crystal, system, method, remark, "Sb 3d5/2 binding energy (referenced to the vacuum level of the adsorbate-free surface, calibrated to one measured line) [eV]"
low-cristobalite SiO2 (101) facet terminated by single silanols at 4.9/nm², "Sb atom (in C5H14OSbSiTe; bonded to O and Te, and to O of the surface) of the adsorbed product of the step O-Sb(OEt)2* + Te(SiMe3)2 → O-Sb(OEt)(Te(SiMe3))* + SiMe3(OEt) (earlier: Sb(OEt)3 binds at O-H and loses OEt as EtOH), coverage 0.61 × 10¹⁴ cm⁻²", PBEsol ΔSCF on r2SCAN+rVV10 geometries, "its lab check passed, but had no case like this; its calibration, in a metal, may not carry over; the product may have lower forms; less sure, as electrons probably drifted into a level that the hole pulls down", 535.68